Simulation summary

[RPBE] tetrataenite (NiFe), (101) facet, slab thickness = 12.1 Å (remark: doubtful: it includes the strain energy of another functional's geometry): E_surf = 2.15 J m⁻²
[PBEsol+D3] Cu [Fm-3m], (111) surface, 12.6 Å film (remark: doubtful: it includes the strain energy of another functional's geometry): E_surf = 2.51 J m⁻² [experiment: Cu (Fm-3m): mean surface energy 1.78 J/m²]
[MACE-MPA-0+D3(BJ) (machine-learned potential)] HgMgSeTe [R3m], (11-20) surface, 11.2 Å film: E_surf = 0.34 J m⁻²
[PET-OMat-S (machine-learned potential)] CoPt2NiSi2 [R3m, no. 160], (11-20) facet, slab thickness = 5.7 Å: E_surf = 1.76 J m⁻²
[DFT (LDA)] AlN (aluminum nitride), (10-10) facet, slab thickness = 8.1 Å (remark: doubtful: it includes the strain energy of another functional's geometry): E_surf = 2.60 J m⁻²
[MACE-MPA-0 (machine-learned potential)] CuGaS2 (copper gallium sulfide) [P3m1, no. 156], (11-20) facet, slab thickness = 5.7 Å: E_surf = 0.30 J m⁻²
[PET-OMat-S (machine-learned potential)] ullmannite-type PdSbS, (001) facet, slab thickness = 9.4 Å: E_surf = 0.40 J m⁻²
[DFT (PBEsol)] alpha-molybdenum diboride [P6/mmm, no. 191], (11-20) facet, slab thickness = 6.0 Å: E_surf = 2.49 J m⁻²
[DFT (r2SCAN)] YInN2 [P4/mmm, no. 123], (110) facet, slab thickness = 4.8 Å: E_surf = 0.95 J m⁻²
[DFT (r2SCAN)] GaAl2As3 [P3m1, no. 156], (11-20) facet, slab thickness = 4.0 Å: E_surf = 0.65 J m⁻²
[DFT (r2SCAN)] AgCuAl [Imm2, no. 44], (010) facet, slab thickness = 4.8 Å (remark: doubtful: it includes the strain energy of another functional's geometry): E_surf = 1.42 J m⁻²
[DFT (r2SCAN)] GeSb2Se2Te2 [R-3m, no. 166], (10-11) facet, slab thickness = 3.5 Å: E_surf = 0.34 J m⁻²
[EAM (force field)] AuCu3 [R-3m, no. 166], (11-20) facet, slab thickness = 4.0 Å: E_surf = 1.62 J m⁻²
[BLYP] BeSnP2 [I-42d], (110) surface, 9.5 Å film (remark: doubtful: it includes the strain energy of another functional's geometry): E_surf = 0.70 J m⁻²
[MACE-MPA-0 (machine-learned potential)] ZrSiC2 [P63mc], (10-10) surface, 5.7 Å film: E_surf = 0.88 J m⁻²
[DFT (PBE)] ordered Sc0.8Al0.2N [Immm, no. 71], (010) facet, slab thickness = 8.9 Å (remark: doubtful: it includes the strain energy of another functional's geometry): E_surf = 1.07 J m⁻²